DFT results

r²SCAN+rVV10 gives the reaction Hf-O + HCl → Hf-Cl + H-O of one molecule with one Hf-O bond in HfSiO4 in the amorphous state (at one 2.16 Å bond picked as typical, with the attacked Hf bonded to 7 O, and the leaving O to 1 Si and 2 Hf at angles of 91° and 137° to the bond, at the transition state) (remark: a learned potential made the glass; the attacked bond doesn't fully break) a Bader charge of the attacked Hf of 2.63 e, a Bader charge of the leaving O of -1.45 e, a Bader charge of the molecule's Cl of -0.57 e and a Bader charge of the transferred H of 0.51 e.